When monoclinic Ti3Ag2Ge3 (No. 12) is calculated with DFT-r2SCAN, the atomic volume is 16 Å³/atom.
We ran r2SCAN+rVV10 on WOI2 (P42/mmc) and found that its atomic volume is 26 Å³/atom.